crystal, symmetry, case, functional, remark, smallest-magnitude principal value of the ⁷⁵As hyperfine tensor [MHz], ⁷⁵As hyperfine principal component A2 (ordered by magnitude) [MHz], largest-magnitude principal value of the ⁷⁵As hyperfine tensor [MHz]
zincblende GaAs, F-43m, "H interstitial adjacent to a missing Ga atom, charge 0, spin 1, about Cs symmetry, nucleus: As with 3 Ga at 2.44 to 2.47 Å, 3.68 Å from the atom with the most spin", HSE06 hybrid DFT, the ground state is unsure; the isotropic part lacks core polarization; in a test radical the isotropic part was over 25% off the all-electron value, 179, 182, 300